Calculated properties

r2SCAN+rVV10 run on 0.25 ML O(fcc)/Ir(111)-(2×2), surface O atom (bonded to Ir, and to C of the adsorbate; 0.8 Å above the adsorbate-free surface's top heavy atom) beside reacted dicobalt hexacarbonyl tert-butylacetylene (split into C10H10Co2O4 (on Ir), CO (on Ir and O) and CO2 (with O from the slab, with no bond to the surface)), coverage 0.98 per nm² (remark: other products may be lower) finished: r(O-Ir) = 2.07 Å, surface–adsorbate O–C bond length = 1.30 Å